Formula & Symmetry & Theory & Volume [Å³ per atom] \\
\hline
tetragonal Nb$_4$TiMo$_3$ & P4/mmm & r2SCAN+SOC & 16.9 \\